gaseous PtOF2, name: difluorooxoplatinum | ωB97M-V//ωB97X-D3(BJ) | Pt(5d) character of the attached electron's orbital at the anion's equilibrium geometry: 42 % | Pt(6s) character of the attached electron's orbital at the anion's equilibrium geometry: 23 % | O(2p) character of the attached electron's orbital at the anion's equilibrium geometry: 20 % | F(2p) character of the attached electron's orbital at the anion's equilibrium geometry: 12 % | RMS radius of the excess-electron orbital in the relaxed anion: 1.5 Å
gaseous Pt(OAc)2, name: bis(acetato)platinum | ωB97M-V//ωB97X-D3(BJ) | Pt(5d) character of the attached electron's orbital at the anion's equilibrium geometry: 51 % | Pt(6s) character of the attached electron's orbital at the anion's equilibrium geometry: 33 % | O(2p) character of the attached electron's orbital at the anion's equilibrium geometry: 14 % | RMS radius of the excess-electron orbital in the relaxed anion: 1.6 Å